Computed values

crystal; system; method; remark; energy of the transition state less that on the clean surface, both relative to the gas [eV]
Al(CH3)2Cl(ads) → Al(CH3)Cl(ads) + CH3(ads) on Al3Ta(110) (Al termination, Br precoverage 7.2 nm⁻²); cell cross-section 1.4 nm^2; r2SCAN+rVV10//rev-vdW-DF2; "the same calculation in rev-vdW-DF2 missed its lab check on clean surfaces' barriers; the barrier may be far too high, as the path may not begin at the reactant's lowest pose; the surface itself rearranges; counts from the reactant's rearranged layer; the top may be too high, as its layer is in a higher form than the reactant's; may include a further rebuilding of the surface; it binds differently on the clean surface; the clean surface's value is doubtful"; 1.93
the reaction Ni(CH2CHCH2)(Cp)* → Ni(cyclo[CCHCHCHCH])(CH2CHCH2)* + H* on Al/Ni-terminated NiAl(110) precovered with 22.4 Ni per nm²; 0.94 nm² cell; RPBE//rev-vdW-DF2; "the barrier may be too high, as the path starts above the reactants' lowest state; only an estimate, as no saddle converged; it binds differently on the clean surface"; -1.70
the reaction ScCp2Cl* → Sc(cyclo[CCHCHCHCH])CpCl* + H* on Al/Sc-terminated Al3Sc(111) precovered with 10.3 Sc per nm²; 2.03 nm² cell; RPBE//rev-vdW-DF2; "the surface itself rearranges; it binds differently on the clean surface"; -1.73
cleavage of SiH3Cl* into SiH2Cl* + H* on a tetragonal WSi2(112) slab terminated by Si and pre-covered by 4.0 N(CH3)2 per nm²; cell cross-section 1.24 nm^2; RPBE//rev-vdW-DF2; "the clean surface's value is doubtful; it binds differently on the clean surface"; 1.04
CH3CH(CH3)OH(a) → CH3CH(CH3)O(a) + H(a) on the Mo(110) surface with a preadsorbed iodine density of 5.3 atoms/nm²; cell cross-section 1.12 nm^2; RPBE//rev-vdW-DF2; -; 0.80
reaction N2H4* → 2 NH2* on Rh(111) precovered with 1.3 hfac per nm²; 1.57 nm² cell, hfac: hexafluoroacetylacetonate; r2SCAN+rVV10//rev-vdW-DF2; "the same calculation in rev-vdW-DF2 missed its lab check on clean surfaces' barriers; the slab's lower magnetic state isn't used; the clean surface's cell may differ in width"; -0.38
TaBr5* → TaBr4* + Br* step on Si-terminated TaSi2(10-12) at a N(CH3)2 precoverage of 3.9 nm⁻²; cell cross-section 1.53 nm^2; optB88-vdW//rev-vdW-DF2; "the same calculation in rev-vdW-DF2 missed its lab check on clean surfaces' barriers; the surface itself rearranges; it binds differently on the clean surface"; 1.58
formation of Ir(CH2CHCH2)(CO)2* and CO* from Ir(CH2CHCH2)(CO)3* on the (111) facet of Ir already carrying 5.6 CO* per nm²; cell cross-section 1.61 nm^2; RPBE//rev-vdW-DF2; "the barrier may be far too high, as the path may not begin at the reactant's lowest pose; the clean surface's value is doubtful; it binds differently on the clean surface"; 2.44
the reaction HCOOH* → HCOO* + H* on Ru(0001) precovered with 1.3 hfac per nm²; 1.59 nm² cell, hfac: hexafluoroacetylacetonate; rev-vdW-DF2; "this method missed its lab check on clean surfaces' barriers; the clean surface's cell may differ in width"; -0.07
SiHCl3* → SiCl3* + H* on Cl-precovered, Si-terminated NiSi2(111) (8.7 Cl/nm²); cell cross-section 1.15 nm^2; optB88-vdW//rev-vdW-DF2; "the same calculation in rev-vdW-DF2 missed its lab check on clean surfaces' barriers; the barrier may be too high, as the path starts above the reactants' lowest state; the surface itself rearranges; the layer rearranges into a higher form than its reference, and a lower one may exist; it binds differently on the clean surface"; 2.18
the reaction Si2H6* → SiH3SiH2* + H* on Si-terminated tetragonal MoSi2(112) precovered with 2.4 (CH3)3CN per nm²; 1.65 nm² cell; optB88-vdW//rev-vdW-DF2; "the same calculation in rev-vdW-DF2 missed its lab check on clean surfaces' barriers; the clean surface's cell may differ in width; it binds differently on the clean surface"; 0.34
reaction Ti(CH3)2Cp2* + H* → Ti(CH3)2(Cp)* + CpH* on Si-terminated C54-TiSi2(111) precovered with 13.2 H per nm²; cell cross-section 1.82 nm^2; optB88-vdW//rev-vdW-DF2; "the same calculation in rev-vdW-DF2 missed its lab check on clean surfaces' barriers; the layer has a lower arrangement that the search missed; the surface itself rearranges; the layer rearranges into a lower form than its reference; the search may have missed a lower arrangement of the layer; may include a further rebuilding of the surface; only an estimate, as no saddle converged; the clean surface's cell may differ in width; the clean surface's value is doubtful"; -0.44
the reaction SiH3Cl* → SiH3* + Cl* on Si-terminated CoSi2(111) precovered with 3.4 acac per nm²; 1.49 nm² cell, acac: acetylacetonate; RPBE//rev-vdW-DF2; "the layer has a lower arrangement that the search missed; the surface itself rearranges; the layer rearranges into a higher form than its reference, and a lower one may exist; only an estimate, as no saddle converged; the clean surface's cell may differ in width; it binds differently on the clean surface"; 0.54
the reaction SiH4* → SiH3* + H* on Ni/Si-terminated NiSi(111) precovered with 1.9 (EtCp) per nm²; 1.54 nm² cell; r2SCAN+rVV10//rev-vdW-DF2; "the same calculation in rev-vdW-DF2 missed its lab check on clean surfaces' barriers; the saddle has no imaginary mode on a rigid slab; the clean surface's cell may differ in width; the clean surface's value is doubtful; it binds differently on the clean surface"; -0.06
the reaction Ru(chd)(CO)3* → Ru(cyclo[CH2CHCHCHCHCH])(CO)3* + H* on Al-terminated RuAl(100) precovered with 6.2 CH3 per nm²; 1.61 nm² cell, chd: 1,3-cyclohexadiene; optB88-vdW//rev-vdW-DF2; "the same calculation in rev-vdW-DF2 missed its lab check on clean surfaces' barriers; the barrier may be too high, as the path starts above the reactants' lowest state; it binds differently on the clean surface"; 2.24
reaction Si2H6* + F* → SiH3SiH2* + HF* on Si-terminated PtSi(011) (axes b < a < c) precovered with 5.1 F per nm²; cell cross-section 1.58 nm^2; rev-vdW-DF2; "this method missed its lab check on clean surfaces' barriers; the surface itself rearranges; only an estimate, as no saddle converged; the clean surface's value is doubtful"; 1.51
SiH3CH3(ads) → CH3(ads) + SiH3(ads) on NbSi2(10-12) (Si termination, Nb precoverage 16.9 nm⁻²); cell cross-section 1.53 nm^2; RPBE//rev-vdW-DF2; "the surface itself rearranges; the layer rearranges into a lower form than its reference; the layer is metastable; the clean surface was searched harder than the layer; only an estimate, as no saddle converged"; -2.19
the reaction H2* → 2 H* on Ru/Si-terminated CsCl-type RuSi(110) precovered with 14.4 Si per nm²; 0.97 nm² cell; rev-vdW-DF2; "this method missed its lab check on clean surfaces' barriers; it binds differently on the clean surface"; 1.08
the reaction IrF6* → IrF5* + F* on Al/Ir-terminated IrAl(110) precovered with 6.8 CH3 per nm²; 1.02 nm² cell; rev-vdW-DF2; "this method missed its lab check on clean surfaces' barriers; the saddle has no imaginary mode on a rigid slab; it binds differently on the clean surface"; 0.40
the reaction CNH* → CN* + H* on Si-terminated IrSi(011) (axes b < a < c) precovered with 15.3 Si per nm²; 1.57 nm² cell; r2SCAN+rVV10//rev-vdW-DF2; "the same calculation in rev-vdW-DF2 missed its lab check on clean surfaces' barriers; the barrier may be far too high, as the path may not begin at the reactant's lowest pose; the layer is metastable"; -0.06
reaction Ni(CH2CHCH2)2* → Ni(CH2CHCH2)* + CH2CHCH2* on Ni-terminated δ-Ni2Si(100) (axes b < a < c) precovered with 5.7 Cl per nm²; cell cross-section 1.05 nm^2; rev-vdW-DF2; "this method missed its lab check on clean surfaces' barriers; the saddle has no imaginary mode on a rigid slab; close to its periodic image, so may depend on the cell's size; it binds differently on the clean surface"; 1.52
reaction SiH2Cl2* → SiH2Cl* + Cl* on Co/Si-terminated CoSi(100) precovered with 1.9 (Cp) per nm²; cell cross-section 1.56 nm^2; r2SCAN+rVV10//rev-vdW-DF2; "the same calculation in rev-vdW-DF2 missed its lab check on clean surfaces' barriers; the barrier may be too high, as the path starts above the reactants' lowest state; the slab's lower magnetic state isn't used; the clean surface's value is doubtful; the clean surface's cell may differ in width"; -0.14